At the HSE06 level, Tl₄S₃ (P2₁/c, monoclinic) shows a theoretical band gap of 1.36 eV.
At the HSE06 level, Cs2UBr2F4 (Immm) shows a theoretical band gap of 3.73 eV.
According to HSE06, CaCrAmO4 (P-1) has a theoretical band gap of 3.01 eV.
At the HSE06 level, Ba₂AlNbS₆ (R-3m, rhombohedral) shows a theoretical band gap of 0.83 eV.
According to r²SCAN, Sr2Pd2Ag (Immm) has a theoretical band gap of 0.00 eV.
At the HSE06 level, TlYS₂ (R-3m, rhombohedral) shows a theoretical band gap of 2.05 eV.
According to r²SCAN, BiCuOTe (P4/nmm, tetragonal) has a theoretical band gap of 0.06 eV. Experiment gives it a band gap of 0.4 eV (approximate value).
At the r²SCAN level, Sc₆C₂O (C2/m, monoclinic) shows a theoretical band gap of 0.00 eV.